Computed values

With HSE06, we obtain for the (1 1 2) surface plane of monoclinic Ag1 In1 Te3 Zn1 (space group Cm) (top layer Ag1 In1 Te3 Zn1, then Ag1 In1 Te3 Zn1, from the bulk band edges) an ionization potential (IP) of 5.07 eV.